Computed values

SiH3(NEt2) adsorbed on bare Ir(111), coverage 0.98 per nm², reacted: split into SiC4H10N (on Ir) and 3 × H (on Ir), 3 Si-H bonds opened by vdW-DF2 => shortest interfacial Si-Ir bond, adsorbate Si to substrate Ir 2.34 Å